Computed values

Calculations on triclinic AgCuSe4O10 [No. 2] with rVV10 yield a lowest optical phonon frequency at Γ (imaginary shown as negative) of 59.02 1/cm.

With r2SCAN meta-GGA, we obtain for γ-WO3 (-3% axial strain in the [100] direction) a lowest optical phonon frequency at Γ (imaginary shown as negative) of 38.19 1/cm.

Calculations on stannite ZnCu2SiTe4 [No. 121] (+0.75% axial strain in the [110] direction) with r2SCAN meta-GGA yield a lowest optical phonon frequency at Γ (imaginary shown as negative) of 57.10 1/cm.

With DFT (PBEsol), we obtain for 2H-ScCuO2 [P63/mmc] (at 5 GPa) a lowest optical phonon frequency at Γ (imaginary shown as negative) of 42.45 1/cm, a κl,avg (300 K) of 12.75 W m-1 K-1, a phonon thermal conductivity κph in the plane normal to c at 300 K of 12.39 W m-1 K-1, a c-axis phonon thermal conductivity κph at T = 300 K of 13.46 W m-1 K-1 and a lattice thermal conductivity (κxx + κyy + κzz)/3 at 300 K with one isotope per element of 12.86 W m-1 K-1.